First-principles data

Crystal & Space group & System & Functional & Result \\
\hline
TaCuZn$_2$ & - & film with its surfaces parallel to the (110) planes, thickness ~8 Å, Co replacing the outermost Cu atoms & DFT (PBEsol) & average distance from each atom to its closest neighbor 2.536 Å; thickness d from the bottommost to the topmost atom 5.974 Å; distance from a substituted site to the nearest host atom in the film 2.431 Å \\
Ca$_3$WN$_3$ & No. 176 & (0001)-oriented surface, d$_{slab}$ = 7.5 Å & DFT (PBEsol) & average distance from each atom to its closest neighbor 2.066 Å; film thickness t from the outermost nuclear positions 5.107 Å; shortest interatomic contact 1.855 Å \\
Na2US3 & C2/m & (010) surface, 5.9 Å film & DFT (PBEsol) & average distance from each atom to its closest neighbor 2.620 Å; film thickness t from the outermost nuclear positions 4.280 Å; shortest interatomic contact 2.489 Å \\
orthorhombic RuB$_2$ & - & (100)-oriented surface, d$_{slab}$ = 8.6 Å & DFT (r2SCAN) & average distance from each atom to its closest neighbor 1.886 Å; film thickness t from the outermost nuclear positions 7.002 Å; shortest interatomic contact 1.708 Å \\
MgZn$_2$F$_6$ & No. 162 & (10$\bar{1}$0)-oriented surface, d$_{slab}$ = 13.3 Å & hybrid DFT (HSE06) & average distance from each atom to its closest neighbor 1.986 Å; film thickness t from the outermost nuclear positions 11.94 Å; shortest interatomic contact 1.884 Å \\
Ti$_2$MoAl & - & film with its surfaces parallel to the (110) planes, thickness ~14 Å, Nb replacing the outermost Ti atoms & DFT (PBEsol) & average distance from each atom to its closest neighbor 2.674 Å; thickness d from the bottommost to the topmost atom 11.96 Å; distance from a substituted site to the nearest host atom in the film 2.624 Å \\
TiSiNbGe$_3$ & No. 5 & (100)-oriented surface, d$_{slab}$ = 4.3 Å & DFT (r2SCAN) & average distance from each atom to its closest neighbor 2.604 Å; film thickness t from the outermost nuclear positions 2.953 Å; shortest interatomic contact 2.569 Å \\
NbVS5 & P21/m & sheet, 1 layer & r2SCAN+D3(BJ) & average distance from each atom to its closest neighbor 2.292 Å; thickness d from the bottommost to the topmost atom 7.274 Å; cell parameter a 3.307 Å; cell parameter along the b axis 9.731 Å \\
Lu$_2$Au$_2$Sn & No. 136 & (101)-oriented surface, d$_{slab}$ = 10.5 Å & DFT (r2SCAN) & average distance from each atom to its closest neighbor 2.852 Å; film thickness t from the outermost nuclear positions 9.189 Å; shortest interatomic contact 2.793 Å \\
FrVTe$_2$ & No. 15 & (001)-oriented surface, d$_{slab}$ = 8.5 Å & DFT (r2SCAN) & average distance from each atom to its closest neighbor 2.934 Å; film thickness t from the outermost nuclear positions 7.912 Å; shortest interatomic contact 2.481 Å \\
Pd$_3$PtGe$_2$ & No. 15 & (001)-oriented surface, d$_{slab}$ = 7.6 Å & DFT (r2SCAN) & average distance from each atom to its closest neighbor 2.455 Å; film thickness t from the outermost nuclear positions 5.955 Å; shortest interatomic contact 2.413 Å \\
Ti2Ni2Zn3 & R-3m & (0001) surface, 12.4 Å film & DFT (r2SCAN) & average distance from each atom to its closest neighbor 2.444 Å; film thickness t from the outermost nuclear positions 11.17 Å; shortest interatomic contact 2.379 Å \\
Sr2CuGe2 & - & (010) film, about 9 Å thick (on the ordered crystal's own axes), with Na for the outermost Sr & DFT (PBEsol) & average distance from each atom to its closest neighbor 2.656 Å; thickness d from the bottommost to the topmost atom 6.659 Å; distance from a substituted site to the nearest host atom in the film 3.082 Å \\
Rh$_2$CuAl & No. 225 & (110)-oriented surface, d$_{slab}$ = 4.2 Å & DFT (r2SCAN) & average distance from each atom to its closest neighbor 2.499 Å; film thickness t from the outermost nuclear positions 2.288 Å; shortest interatomic contact 2.478 Å \\
Ag3Cu & P4/nmm & (100) surface, 5.7 Å film & DFT (r2SCAN) & average distance from each atom to its closest neighbor 2.675 Å; film thickness t from the outermost nuclear positions 4.575 Å; shortest interatomic contact 2.447 Å \\
Mo5S7SeTe2 & Cm & sheet, 2 layers & r2SCAN+D3(BJ) & average distance from each atom to its closest neighbor 2.445 Å; thickness d from the bottommost to the topmost atom 10.56 Å; mean interlayer distance 6.507 Å \\